Calculated properties

formula; case; functional; remark; result
Mo adatom on free-standing single-layer 1H-MoS₂ under 6% biaxial tensile strain, with one S vacancy in the top face and one in the bottom face as close as possible; in its adsorbed configuration; r2SCAN+rVV10; -; "q_Bader(Mo) 0.19 e; closest Mo-Mo contact 2.46 angstrom"
Ir(acac)(CO)₂/N₂H₄ thermal ALD process for Ir on Ir(211); doses: 10 Pa for 2 s then 100 Pa for 10 s, with 5 s purges, acac: acetylacetonate; a mean-field microkinetic model on r2SCAN+rVV10//rev-vdW-DF2 (worse than guessing on published processes); "this model missed its lab check; every site acts as a step edge in the model; the precursor already loosens a ligand as it lands; the model has no sink for the precursor's carbon, so any that stays limits growth; no growth of Ir, with solid C favoured; that may be false, as this functional puts deposition too far uphill; not yet steady"; net Ir growth per cycle at 100 °C 0.011 atoms/nm²
reduced-density amorphous InGaZnO₄ (ρ = 5.53 g cm⁻³); "Zn atom (bonded to 4 O; 3.76 Å from the defect) at an O vacancy (charge 0; the missing O was bonded to 3 In and 1 Zn; nearest metals In at 1.7 Å, Zn at 2.0 Å, In at 2.5 Å, In at 2.9 Å and In at 2.9 Å)"; r²SCAN; "not checked against measurements; a learned potential made the glass; with the core hole its sign may differ"; "initial-state chemical shift of the Zn 1s binding energy from its mean in the defect-free film 0.09 eV; initial-state ΔBE(Zn 1s) vs. the same atom without the defect -0.13 eV"
amorphous-like RuO₂ layer on Ru(0001) with 3.8 surface OH per nm² (modelling Ru's native oxide); reaction pyridine → C5H4N* + H* (by C-H scission), supercell area of 1.57 nm²; RPBE//r2SCAN+rVV10; "r2SCAN+rVV10 missed its lab check on barriers; its electronic state is in doubt; one patch of a glass that a learned potential made"; transition-state level, with the zero of energy at the separated reactants 1.64 eV
isolated neutral Al–Ni diatomic system; energies in the center-of-mass system, collision at zero impact parameter, lowest state found; scalar-relativistic r2SCAN; not checked against measurements; "r_min(E = 1 eV) 1.590 angstrom; r_min(E = 3 eV) 1.496 angstrom; r_min(E = 10 eV) 1.316 angstrom; r_min(E = 30 eV) 1.105 angstrom; r_min(E = 100 eV) 0.873 angstrom; r_min(E = 300 eV) 0.663 angstrom"
the aqueous cleavage of the Si-H bond of Si(GeH3)(SiH3)2-H (a cluster model of SiGe) by HF2⁻; 3 further explicit waters, etchant at 1 mol/L, direct path with no adduct; ωB97M-V/SMD//B3LYP-D4; this method missed its lab check; "G_rel of the reactant complex (RC) at 25 °C, with the infinitely separated reactants set to zero 31.4 kJ mol⁻¹; Gibbs free energy of activation for Si–F bond formation, Si–H bond cleavage and H transfer at 25 °C relative to the separated reactants 77.0 kJ mol⁻¹; Gibbs energy ΔG of the post-reactive complex relative to the reactants at infinite separation (25 °C) -36.2 kJ mol⁻¹"
decomposition of adsorbed CH₃C(C)(CH₃)NH₂ to adsorbed CH₃C(C)CH₃ and adsorbed NH₂ on the Ru(0001) surface; -; r2SCAN+rVV10//rev-vdW-DF2; the same calculation in rev-vdW-DF2 missed its lab check; reaction barrier measured from the adsorbed reactant 1.00 eV
gas-phase dissociative attachment (e + Ir(CO)₃(NO) → NO⁻ + Ir(CO)₃); -; PBE0-D3(BJ)//ωB97X-D3(BJ); not checked against measurements; thermodynamic threshold (T = 0 K) 1.83 eV